Computed values

Q: What does r²SCAN+rVV10 give for Gd5Bi3 [Pnma]?
A: The net magnetic moment is 0.00 μB/atom.